ωB97X-D3(BJ) gives gaseous GaClI (name: chloroiodogallium) a Ga-Cl distance of 2.157 Å, a Ga-I distance of 2.489 Å and a Cl-Ga-I angle of 119 degrees.

LAK on r2SCAN geometries predicts that an O atom (bonded to 1 In, 2 Ga and 1 Zn; 3.75 Å from the defect) at interstitial H (charge -1; as a hydroxyl; nearest metals Ga at 2.2 Å, In at 2.6 Å, In at 2.6 Å, Zn at 2.9 Å and In at 3.4 Å) in non-crystalline InGaZnO4 formed by cooling at 270 kelvin per picosecond (remark: such values missed their lab check; a learned potential made the glass; it may ionize in a larger cell; metals trap two of the electrons, and in HSE06 such forms are almost never as stable as charge +1) has a quadrupole coupling C_Q of ¹⁷O of -1.73 MHz.

r2SCAN ΔSCF on r2SCAN+rVV10 geometries gives a surface N atom (bonded to 2 Si, and to C of the adsorbate; 0.3 Å below the adsorbate-free surface's top heavy atom; one of 2 alike) beside intact adsorbed aniline on clean β-Si3N4(0001) surface (at a coverage of 0.67/nm²) (remark: its lab check passed, but had no case like this; the surface is metastable, as it has a lower form) a core-level N 1s binding energy (from the vacuum level of the adsorbate-free surface, calibrated to one measured line) of 402.95 eV, a core-level N 1s binding-energy shift (relative to the substrate's own line) of 0.32 eV, an initial-state part of the N 1s shift (relative to the substrate's own line) of 0.11 eV and a final-state (screening) part of the N 1s shift (relative to the substrate's own line) of 0.21 eV.

r2SCAN+rVV10 gives the etch step (*O)SiF3 + CH3F(g) → *OCH3 + SiF4(g) (CH3F breaking the last Si-O back bond; once the site has reacted with 2 HF) on amorphous SiO2 with a surface OH concentration of 4.1 × 10¹⁴ cm⁻² (reaction site: Si, initial bonds to F: 1.56, 1.57 and 1.57 Å, to O: 1.60 Å, bond broken: 1.60 Å, cell area: 1.45 nm²) (remark: not checked against measurements; a better way to the gas may need less; one patch of a glass that a learned potential made; one site of one small amorphous model; the surface is metastable, as it has a lower form) a desorption energy of the gaseous product of 0.39 eV.

ωB97M-V with measured sublimation enthalpies predicts that the reaction IrH(PF3)4(g) + 6 H2(g) + 11/3 NH3(g) → Ir(s) + 11/6 N2(g) + 4 PH3(g) + 12 HF(g) (remark: this method missed its lab check) has a reaction enthalpy at 298 K of 10.53 eV.

PBEsol predicts that gallium(III) nitride (GaN) (P63mc) (hexagonal wurtzite, tensile loading parallel to [2-1-10], cell otherwise free to deform) has a true tensile stress (at 15% tensile strain) of 30.6 GPa, a true tensile stress (at 17.5% tensile strain) of 33.2 GPa, a true tensile stress (at 20% tensile strain) of 35.1 GPa, a true tensile stress (at 22.5% tensile strain) of 36.4 GPa, a true tensile stress (at 25% tensile strain) of 36.6 GPa and a true tensile stress (at 25.7% tensile strain) of 36.5 GPa.

r2SCAN on HSE06 geometries predicts that interstitial Cu in monoclinic HfO2 (P21/c) (charge 0, spin 1/2, about C1 symmetry, nucleus: O with 4 Hf at 2.09 to 2.30 Å and 1 Cu at 2.20 Å, 2.2 Å from the atom with the most spin) (remark: this charge is never the stable one) has a quadrupole coupling eQVzz/h of ¹⁷O of 1.31 MHz and a net spin on the atom (in its Voronoi cell) of 0.077 electrons.

rev-vdW-DF2 predicts that the reaction Ru(dmbd)(CO)* → Ru(dmbd)* + CO* on Ru(0001) (dmbd: 2,3-dimethylbutadiene) (remark: this method puts whole depositions too far uphill) has a reaction energy (each species adsorbed separately) of -0.03 eV.